Computed values

- Y20Si12C (P2/m): r²SCAN closest Y–C contact distance 2.46 Å, closest Y–Si contact distance 2.91 Å
- BaCaSe2 (P63/mmc): r²SCAN+rVV10 closest Ca–Se contact distance 3.00 Å, closest Ba–Se contact distance 3.25 Å
- Ca6 O1 Pd2 (P2$_1$/c): r²SCAN closest Ca–O contact distance 2.39 Å, closest Ca–Pd contact distance 2.88 Å
- Pd1 Ti2 V1 (P4/mmm): r²SCAN closest Ti–V contact distance 2.68 Å, closest Ti–Pd contact distance 2.75 Å
- Mg3Cu4P4 (Immm): r²SCAN closest Cu–P contact distance 2.32 Å, closest Mg–P contact distance 2.70 Å
- Ti3Pd7 (C2/m): r²SCAN closest Ti–Pd contact distance 2.68 Å
- F6 Rh1 Zn1 (R$\bar{3}$): r²SCAN closest Rh–F contact distance 1.92 Å, closest Zn–F contact distance 2.02 Å
- Sc3Zr2Zn3 (Immm): r²SCAN closest Sc–Zn contact distance 2.80 Å, closest Zr–Zn contact distance 2.88 Å
- Au5 Fe1 (C2/m): r²SCAN smallest gold–gold separation d$_{min}$ 2.81 Å, closest Fe–Au contact distance 2.82 Å
- Al7 Pt16 Zr6 (Fm$\bar{3}$m): r²SCAN closest Pt–Al contact distance 2.52 Å, closest Zr–Pt contact distance 2.84 Å
- Ca1 Rb4 S12 U3 (Im$\bar{3}$m): r²SCAN+rVV10 closest U–S contact distance 2.44 Å, closest Ca–S contact distance 2.74 Å, closest Rb–S contact distance 3.66 Å
- B10 Ca2 Rh1 (Pbam): r²SCAN smallest boron–boron separation d$_{min}$ 1.66 Å, closest Rh–B contact distance 2.21 Å, closest Ca–B contact distance 2.93 Å
- Mn1 Ni1 Pt3 (Cmcm): r²SCAN closest Mn–Pt contact distance 2.64 Å, closest Ni–Pt contact distance 2.64 Å
- C1 P2 V5 (Pbam): r²SCAN closest V–C contact distance 1.98 Å, closest V–P contact distance 2.33 Å
- Ca2Fe3Al9 (C2/c): r²SCAN closest Fe–Al contact distance 2.54 Å, closest Ca–Al contact distance 3.04 Å
- kurnakovite (MgB$_3$O$_3$(OH)$_5$·5H$_2$O): r²SCAN+rVV10 closest H–O contact distance 0.97 Å, closest B–O contact distance 1.36 Å, closest Mg–O contact distance 2.01 Å
- Bi1 Pd8 (I4/mmm): r²SCAN smallest palladium–palladium separation d$_{min}$ 2.74 Å, closest Pd–Bi contact distance 2.83 Å
- Ga1 Rh2 Sn1 (P4/mmm): r²SCAN closest Rh–Ga contact distance 2.62 Å, closest Rh–Sn contact distance 2.82 Å
- Sc3 Zr2 (R$\bar{3}$m): r²SCAN closest Sc–Zr contact distance 3.16 Å, smallest scandium–scandium separation d$_{min}$ 3.23 Å
- Ba2PbZrO6 (Fm-3m): r²SCAN closest Zr–O contact distance 2.08 Å, closest Pb–O contact distance 2.16 Å, closest Ba–O contact distance 3.00 Å
- P1 Pd1 Te1 (Pbcn): r²SCAN+rVV10 smallest phosphorus–phosphorus separation d$_{min}$ 2.19 Å, closest Pd–P contact distance 2.33 Å, closest P–Te contact distance 2.52 Å
- Cu9 Ge1 Zn2 (P4/mmm): r²SCAN smallest copper–copper separation d$_{min}$ 2.55 Å, closest Cu–Zn contact distance 2.55 Å, closest Cu–Ge contact distance 2.57 Å
- Ba2RhIrO6 (C2/m): r²SCAN closest Ir–O contact distance 1.97 Å, closest Rh–O contact distance 2.03 Å, closest Ba–O contact distance 2.60 Å
- Au1 Pd1 Rh1 Ti1 (Pmmm): r²SCAN closest Pd–Au contact distance 2.71 Å, closest Ti–Rh contact distance 2.71 Å
- C$_6$H$_6$ClNO$_2$ (P2$_1$/c): r²SCAN+rVV10 closest H–N contact distance 1.04 Å, closest C–H contact distance 1.08 Å, closest C–O contact distance 1.24 Å, closest C–N contact distance 1.34 Å, smallest carbon–carbon separation d$_{min}$ 1.39 Å, closest C–Cl contact distance 1.71 Å
- CoNiZnGe (F-43m): r²SCAN closest Co–Ge contact distance 2.49 Å, closest Co–Zn contact distance 2.49 Å, closest Ni–Zn contact distance 2.49 Å
- Cs4CaPb3F12 (Im-3m): r²SCAN closest Ca–F contact distance 2.27 Å, closest Pb–F contact distance 2.38 Å, closest Cs–F contact distance 3.36 Å
- Ba3 Ca1 O9 Pt2 (C2/c): r²SCAN closest Pt–O contact distance 1.93 Å, closest Ca–O contact distance 2.23 Å, closest Ba–O contact distance 2.78 Å
- CaYS2 (P63/mmc): r²SCAN closest Y–S contact distance 2.77 Å, closest Ca–S contact distance 2.85 Å
- Be17 Hf2 (R$\bar{3}$m): r²SCAN smallest beryllium–beryllium separation d$_{min}$ 2.11 Å, closest Hf–Be contact distance 2.63 Å
- Cs1 Cu1 F5 (Immm): r²SCAN closest Cu–F contact distance 1.76 Å, closest Cs–F contact distance 3.18 Å
- Cr1 P2 Rb1 S2 Se5 (C2): r²SCAN+rVV10 closest P–S contact distance 2.02 Å, closest P–Se contact distance 2.19 Å, closest Cr–S contact distance 2.44 Å, closest Rb–S contact distance 3.50 Å